Simulation summary

Within WC, tetragonal AlVPd2 [P4/mmm, No. 123] is found to have a N(E) within ~0.2 eV of EF of 0.887 states/eV per atom and a mean magnitude of the group velocity on the Fermi surface of 3.198 10⁵ m/s.
hexagonal LaCuP [P63/mmc, No. 194] was studied in PBEsol (remark: doubtful: the average over energy may be far from the value at the Fermi level itself, and can even change the other way), where its N(E) within ~0.2 eV of EF equals 0.784 states/eV per atom.
Within r²SCAN, tetragonal ScZr2 [I4/mmm, No. 139] is found to have a N(E) within ~0.2 eV of EF of 1.571 states/eV per atom, a free-carrier plasma energy averaged over all directions of 3.862 eV, a bare in-plane plasma frequency ωp,ab of 4.007 eV, an unscreened plasma frequency along c of 3.554 eV, a directionally averaged resistivity–mean free path product of 9.957 10⁻¹⁶ Ω m² and a ρλ perpendicular to the c-axis of 9.172 10⁻¹⁶ Ω m².
RhAlCu4 [P4/mmm] was studied in r2SCAN+SOC, where its N(E) within ~0.2 eV of EF equals 0.472 states/eV per atom.
rhombohedral Nb2V3Al [R-3m, No. 166] (biaxially strained by -2.4% in the (11-20) plane) was studied in PBEsol, where its N(E) within ~0.2 eV of EF equals 1.016 states/eV per atom, its strain-induced change in total energy equals 14.87 meV per atom and its ⟨σ∥⟩ (tension positive) equals -7.017 GPa.
Within HSE06, hexagonal molybdenum monophosphide is found to have a N(E) within ~0.2 eV of EF of 0.290 states/eV per atom and a mean magnitude of the group velocity on the Fermi surface of 8.101 10⁵ m/s.
Ag3Cu [Pm-3m] was studied in r2SCAN+D3(BJ), where its N(E) within ~0.2 eV of EF equals 0.253 states/eV per atom.
Within r²SCAN, W2IrRu [I4/mmm] (on the lattice of W2IrCo) is found to have a N(E) within ~0.2 eV of EF of 0.671 states/eV per atom and a mean magnitude of the group velocity on the Fermi surface of 6.860 10⁵ m/s.